{"compound": "Ru_Mo–V_S complex in free-standing monolayer 2H-MoS2", "method": "rev-vdW-DF2", "remark": "not checked against measurements", "formation energy when neutral (from hcp Ru, bcc Mo and α-S) [eV]": 4.23}
{"compound": "polar orthorhombic zirconium oxide", "system": "point defect Nb_Zr", "method": "r2SCAN", "niobium Bader net charge at a total defect charge of +1 [e]": 2.89, "niobium Bader net charge at a total defect charge of 0 [e]": 2.54, "niobium Bader net charge at a total defect charge of -1 [e]": 2.15}
{"compound": "reaction of H3O⁺(aq) with the SiCN model cluster Si(NH2)3-NHCH3 that hydrolyzes the Si–N bond", "system": "plus 3 explicit H2O, etchant conc. 1 M, proceeding associatively", "method": "ωB97M-V/C-PCM//B3LYP-D4", "remark": "this method missed its lab check", "product-complex free energy at 25 °C, referenced to the free reactants [kJ mol⁻¹]": -131.9}
{"compound": "cobalt-containing Σ = 3 (111)[1-10] symmetrical tilt (coherent twin) boundary in face-centred cubic Cu", "system": "1.51 solute atoms/nm²", "method": "RPBE", "remark": "the same calculation in r2SCAN missed its lab check; the solute's site lies off the boundary plane", "segregation energy at the most stable site, relative to the most stable site in bulk Cu (negative = bound) [eV]": 0.01}
{"compound": "monoclinic hafnium dioxide", "system": "V_Hf–V_O pair, q = -3, S = 1/2, 3-fold coordinated O site with a mean Hf–O distance of 2.08 Å, approximate C1 symmetry", "method": "r²SCAN on HSE06 geometries", "total net spin on hafnium atoms [electrons]": 0.69, "total net spin on oxygen atoms [electrons]": 0.31}
{"compound": "low-density amorphous structure of InGaZnO4 at 5.53 grams per cubic centimetre", "system": "O atom (bonded to 1 In and 2 Ga; 3.65 Å from the defect) at an O vacancy holding two H (charge +2; as one H on metal and a hydroxyl; the missing O was bonded to 1 Ga and 2 Zn; nearest metals Ga at 2.1 Å, Zn at 2.2 Å, Zn at 2.5 Å, Zn at 3.3 Å and Ga at 3.9 Å)", "method": "LAK on r²SCAN geometries", "remark": "such values missed their lab check; a learned potential made the glass", "¹⁷O QCC (C_Q) [MHz]": 4.23}
{"compound": "Si2N2O with an amorphous structure", "system": "reaction Si-N + HBr → Si-Br + H-N of one molecule with one Si-N bond, one 1.72 Å bond picked for low TS energy and forming Si–N–Si angles of 87° and 122°, with 1 O and 3 N on the attacked Si and 3 Si on the leaving N", "method": "PBE0-D3(BJ) on r²SCAN+rVV10 geometries", "remark": "a learned potential made the glass; the highest of 2 saddles; the attacked bond doesn't fully break", "calculated HOMO–LUMO gap of the transition-state cell at Γ [eV]": 4.94}
{"compound": "NH2NH(ads) → NHNH(ads) + H(ads) on the Mo(110) surface", "method": "optB88-vdW//rev-vdW-DF2", "remark": "not checked against measurements", "ΔE of reaction with adsorbates at infinite separation [eV]": -0.76}
{"compound": "amorphous ternary oxide containing indium and gallium in a mole ratio of 1 to 1", "system": "O atom (bonded to 1 In and 2 Ga; 2.78 Å from the defect) at interstitial H (charge -1; as a hydroxyl; nearest metals Ga at 2.3 Å, In at 2.5 Å, In at 2.8 Å, In at 3.1 Å and In at 3.4 Å)", "method": "r2SCAN", "remark": "not checked against measurements; a learned potential made the glass; metals trap two of the electrons, and in HSE06 such forms are almost never as stable as charge +1; includes a lasting rearrangement of the glass; without the cell's charged background, about 0.2 eV higher per unit of positive charge; with the core hole its sign may differ", "initial-state O 1s core-level shift (CLS) from the mean O binding energy in the defect-free film [eV]": 0.35, "initial-state contribution to the O 1s binding energy shift, referenced to the same atom with no defect present [eV]": 0.46}
{"compound": "Co at the (11-23)[1-100] symmetric tilt grain boundary in hcp Ru", "system": "occupying Ru lattice sites, 3.63 solutes per nm²", "method": "r2SCAN", "remark": "the solute changed the boundary's structure; the functionals differ on the solute's moment", "Co impurity moment [μ_B]": 1.77}
{"compound": "N2H4 adsorbed on AlN(0001), with NH2 on three in four of the top Al atoms and NH3 on the rest", "system": "coverage 1.00 per nm², intact", "method": "r²SCAN+rVV10", "remark": "the slab has an unscreened polarization field", "Q_Bader(adsorbate), net [e]": 0.01, "adsorption-induced vacuum level shift [eV]": -0.44}
{"compound": "CH2C(O)CHCCHC* fragmentation step giving CCHCCHCO* + CH2* on an Rh(111) slab", "method": "RPBE//rev-vdW-DF2", "remark": "not checked against measurements", "ΔE of reaction with adsorbates at infinite separation [eV]": 0.26}
{"compound": "aqueous Si-Si cleavage reaction between NH3 and the Si(SiH3)2(OH)-SiH3 cluster model of silicon", "system": "3 additional explicit water molecules, 1 M etchant, direct pathway without adduct formation", "method": "ωB97M-V/C-PCM//B3LYP-D4", "remark": "this method missed its lab check; the change with temperature is unreliable", "log10 of the per-bond transition state theory rate in s⁻¹ at 80 °C in 1 M etchant": -6.8}
{"compound": "Σ83 (119)[1-10] symmetric tilt grain boundary in diamond-cubic Ge", "method": "r2SCAN", "remark": "not checked against measurements; a lower structure may exist; may depend on the cell's size", "work of separation W_sep to relaxed, clean crystal surfaces [J m-2]": 2.40}
{"compound": "Au (gold)", "space_group": "Fm-3m", "method": "PBEsol", "unit-cell parameter a [Å]": 4.084, "experiment": "a = 4.07 Å (cubic)"}
{"compound": "H2 adsorbed on bare wurtzite ZnO(10-10)", "system": "coverage 0.75 per nm², intact", "method": "RPBE-D3//r²SCAN+rVV10", "E_ads (negative for stable adsorption) [eV]": -0.19}
{"compound": "polar o-Hf0.5Zr0.5O2 with 6.25% of the cations replaced by Ca and 3.12% of the O sites left vacant as compensation", "system": "(001) thin film under -2% biaxial strain, one quasirandom Hf15Zr15Ca2O62 supercell", "method": "PBEsol", "remark": "not checked against measurements", "a lattice parameter [Å]": 5.144, "b-axis lattice constant [Å]": 4.939, "cell parameter c [Å]": 5.169}
{"compound": "α-cristobalite SiO2(101) with 4.9 single silanols per nm²", "system": "gain peak (mostly the O-H stretch of weakly hydrogen-bonded OH bonded to Si) in the infrared difference spectrum (after less before, reacting groups only, field normal to the surface, 20 cm-1 line width) of the step O-HfCl3* + N2H4 → O-HfCl2(NHNH2)* + HCl (earlier: HfCl4 binds at O-H and loses Cl as HCl), 1.6 nm² cell", "method": "r²SCAN+rVV10", "remark": "not checked against measurements; the product may have lower forms", "height-matched single-line IR intensity gained per simulation cell [km/mol]": 100}
{"compound": "Si(100)-(2×1) with the dangling bond of every dimer atom saturated by one Cl", "system": "O atom (in C3H6O; bonded to C, and to Si of the surface) of reacted acetone (inserted into a surface Si-Si bond), adsorbate coverage of 0.85 per nm²", "method": "PBEsol ΔSCF on r²SCAN+rVV10 geometries", "remark": "not checked against measurements; other products may be lower", "core-level O 1s binding-energy shift (relative to O bonded to C in gaseous acetone) [eV]": -0.73}
{"compound": "wurtzite GaN with B on 8.33% of the cation sites", "system": "(0001) film at 0% biaxial strain, one quasi-random Ga44B4N48 cell", "method": "r2SCAN", "remark": "not checked against measurements", "a lattice parameter [Å]": 3.132, "cell parameter c [Å]": 5.103}
{"compound": "hydrolysis of the Si-Si bond in Si(SiH3)2(OH)-SiH3 (a cluster model of silicon) in aqueous solution", "system": "model with 3 extra explicit waters, reacting associatively in pure water", "method": "LC-ωPBE-D3(BJ)/SMD//B3LYP-D4", "remark": "this method missed its lab check; the change with temperature is unreliable", "log10(k_Eyring/s⁻¹) per bond at 80 °C in pure water": -6.1, "log10(k_Eyring/s⁻¹) per bond at 160 °C in pure water": -4.1}
{"compound": "gaseous InH(OH2)", "system": "name: aquahydridoindium", "method": "binary-encounter-Bethe (BEB) theory on Hartree-Fock orbitals with an ωB97M-V threshold", "remark": "not checked against measurements", "electron-impact ionization rate constant (Maxwellian EEDF, T_e = 2 eV) [m³/s]": 8.5e-16, "electron-impact ionization rate constant (Maxwellian EEDF, T_e = 3 eV) [m³/s]": 4.2e-15, "electron-impact ionization rate constant (Maxwellian EEDF, T_e = 5 eV) [m³/s]": 1.8e-14, "electron-impact ionization rate constant (Maxwellian EEDF, T_e = 10 eV) [m³/s]": 6.7e-14}
{"compound": "amorphous 4:1:1 indium-gallium-zinc oxide", "system": "Zn atom (neighbours O at 1.90, 1.96, 2.02 and 2.08 Å; nearest metal Ga at 2.93 Å; 3.48 Å from the defect) at interstitial H (charge +1; as a hydroxyl; nearest metals Zn at 2.3 Å, In at 2.6 Å, Ga at 2.7 Å, In at 2.7 Å and In at 2.9 Å)", "method": "LAK ΔSCF on r²SCAN geometries", "remark": "not checked against measurements; a learned potential made the glass; includes a lasting rearrangement of the glass; without the cell's charged background, about 0.2 eV higher per unit of positive charge", "E_B(Zn 2p) − ⟨E_B(Zn 2p, defect-free film)⟩ [eV]": 0.41}
{"compound": "gaseous CH2=CF", "system": "name: 1-fluorovinyl radical", "method": "B2GP-PLYP-D3(BJ)//ωB97X-D3(BJ)", "adiabatic ionisation potential (AIP) [eV]": 8.77, "electron affinity E(optimized neutral) − E(optimized anion) [eV]": 1.45}
{"compound": "gaseous CuC6H15SSi, the monomer of Cu4(C6H15SSi)4 (C6H15SSi has SMILES CC(C)(C)[Si](C)(C)[S-])", "system": "from the crystal with space group P-1, 2 formula units per primitive cell", "method": "rev-vdW-DF2", "μ [D]": 4.34}
{"compound": "bare Mo(110) versus 4H-SiC(0001), with one OH on each top Si atom", "system": "initial uptake of MoO2Cl2 after the inhibitor aniline (100 Pa; a full layer wherever it stays), 10 Pa precursor partial pressure", "method": "transition-state theory on optB88-vdW//r²SCAN+rVV10 (no better than guessing on published processes)", "remark": "r2SCAN+rVV10 missed its lab check on sticking probabilities; first steps on ideal surfaces, not a film's selectivity; the limits are for a further step that takes 1 s or no time; this approach missed its lab check on selectivity; uptake on Mo(110) may be too high; uptake on hydroxylated SiC is rough", "lower limit of the base-10 logarithm of the rate of uptake on Mo(110) relative to that on hydroxylated SiC at 250 °C": -2.2, "lower limit of the base-10 logarithm of the rate of uptake on Mo(110) relative to that on hydroxylated SiC at 400 °C": -1.5, "lower limit of the base-10 logarithm of the rate of uptake on Mo(110) relative to that on hydroxylated SiC at 550 °C": -1.1, "upper bound on log₁₀(r_Mo(110)/r_SiC) for hydroxylated SiC at 250 °C": 7.3, "upper bound on log₁₀(r_Mo(110)/r_SiC) for hydroxylated SiC at 400 °C": 5.9, "upper bound on log₁₀(r_Mo(110)/r_SiC) for hydroxylated SiC at 550 °C": 5.0}
{"compound": "reaction TaF2(OH)(g) + e⁻ → TaF(OH)⁻(g) + F(g)", "method": "CCSD(T)//ωB97X-D3(BJ)", "remark": "not checked against measurements; a ground state's spin is unsure", "thermochemical threshold at 0 K [eV]": 5.57}
{"compound": "HfZrO4 (hafnium zirconate)", "space_group": "P-1", "system": "point defect N_i, chemically ordered alloy", "method": "r2SCAN", "remark": "the spin is unsure; a lower state may be missing; the guest may have taken a host atom's site", "number of unpaired electrons (q = -3)": 0.0}
{"compound": "the reaction CH3NH* → CH2NH* + H* on Co/Si-terminated CoSi(100)", "method": "rev-vdW-DF2", "remark": "not checked against measurements", "ΔE of reaction with adsorbates at infinite separation [eV]": 0.32}
{"compound": "amorphous 3:1:2 indium-gallium-zinc oxide", "system": "O atom (bonded to 1 In and 2 Ga; 3.94 Å from the defect) at interstitial H (charge -1; as H on metal; nearest metals In at 1.7 Å, Ga at 1.9 Å, Zn at 2.9 Å, Ga at 3.0 Å and Ga at 3.2 Å)", "method": "LAK on r²SCAN geometries", "remark": "such values missed their lab check; a learned potential made the glass; usually not the lowest form at this charge", "¹⁷O QCC (C_Q) [MHz]": 4.45}
{"compound": "Si–O bond cleavage in the silicon oxynitride cluster model Si(OSiH3)2(NH2)-OSiH3 by H3PO4 in aqueous solution", "system": "plus 3 explicit H2O, etchant conc. 1 M, proceeding associatively", "method": "ωB97M-V/C-PCM//B3LYP-D4", "remark": "this method missed its lab check", "ΔG of the reactant complex vs. separated reactants (25 °C) [kJ mol⁻¹]": 14.5, "relative Gibbs energy of TS1 (Si-O bond forming and H transfer, 25 °C, separated reactants taken as zero) [kJ mol⁻¹]": 55.0, "ΔG for forming the first intermediate, an adduct, from the separate reactants at 25 °C [kJ mol⁻¹]": -22.6, "Gibbs energy at 25 °C of the second transition state, where the silicon–oxygen bond forms, referenced to infinitely separated reactants [kJ mol⁻¹]": 27.7, "G_rel of intermediate 2 (adduct, 25 °C, reference: reactants at infinite separation) [kJ mol⁻¹]": 1.5, "free energy of the third transition state (3 hydrogen transfers) relative to the isolated reactants at 25 °C [kJ mol⁻¹]": 23.7}
{"compound": "Si–N scission by HF2⁻(aq) in SiH3-NHSiH3 (H-rich nitride/polysilazane cluster model)", "system": "plus 3 explicit H2O, etchant conc. 1 M, proceeding associatively", "method": "DLPNO-CCSD(T)/CBS//B3LYP-D4 plus ωB97M-V/SMD solvation", "remark": "this method missed its lab check; the change with temperature is unreliable; ωB97M-V's Si-N barriers are far below those from measured etch rates", "log10 of the per-bond transition state theory rate in s⁻¹ at 80 °C in 1 M etchant": 4.2}